According to LDA, N4Nb3Ta in Imm2 (remark: doubtful: it includes the strain energy of another functional's geometry) has an E_form of -1.50 eV/atom.